Computed values

AlAsCdTe (R3m) | MS2 | hole mass (harmonic mean over directions) 0.231 m_e
MgAlInS2Te2 (C2) | DFT (PBEsol) (remark: doubtful) | hole mass (harmonic mean over directions) 0.391 m_e
ordered BeZnS<sub>0.5</sub>Te<sub>1.5</sub> (Pmm2), at 0.5 GPa | DFT (PBEsol) | hole mass (harmonic mean over directions) 0.283 m_e | median energy of the optical transitions 5.005 eV
Cd<sub>5</sub>STe<sub>5</sub>Zn (Pmm2) | TASK | hole mass (harmonic mean over directions) 0.308 m_e
As<sub>4</sub>BeCdSi<sub>2</sub> (I-4) | DFT (LDA) | hole mass (harmonic mean over directions) 0.181 m_e
Cs3KAg2Sb2 (Pm) | rMGGAC | hole mass (harmonic mean over directions) 2.360 m_e
C50H48N6S2 (P-1) | DFT (LDA) | hole mass (harmonic mean over directions) 2.244 m_e
C<sub>2</sub>SiZr (P3m1), (0001) biaxial strain, ε = +0.75% | DFT (r2SCAN) | hole mass (harmonic mean over directions) 0.382 m_e | energy relative to the unstrained cell 1.316 meV/atom | mean in-plane stress, positive in tension 2.128 GPa
AsBa<sub>4</sub>BrTe<sub>2</sub> (I4/mmm) | MS-B86bl | hole mass (harmonic mean over directions) 0.595 m_e
MnZnF4 (Pnc2) | r²SCAN+rVV10 (remark: not the ground state; doubtful) | hole mass (harmonic mean over directions) 3.375 m_e
InAl4As4Sb (R3m), +1% biaxial strain in the (0001) plane | DFT (r2SCAN) | hole mass (harmonic mean over directions) 0.258 m_e | energy relative to the unstrained cell 2.246 meV/atom | mean in-plane stress, positive in tension 1.420 GPa
Cd<sub>5</sub>HgS<sub>5</sub>Se (Cm) | GLLB-SC | hole mass (harmonic mean over directions) 0.411 m_e
SSeSnZn (P6<sub>3</sub>mc), (0001) biaxial strain, ε = -0.5% | r²SCAN+rVV10 | hole mass (harmonic mean over directions) 0.583 m_e | energy relative to the unstrained cell 0.434 meV/atom | mean in-plane stress, positive in tension -0.459 GPa
B-tantalum(V) oxide, -1.5% [100] uniaxial strain | DFT (PBEsol) (remark: doubtful) | hole mass (harmonic mean over directions) 4.805 m_e
lithium gallium nitride (Ia-3) | DFT (r2SCAN) | hole mass (harmonic mean over directions) 0.716 m_e
BrH<sub>4</sub>K<sub>5</sub> (R-3m) | DFT (LDA) (remark: doubtful) | hole mass (harmonic mean over directions) 1.224 m_e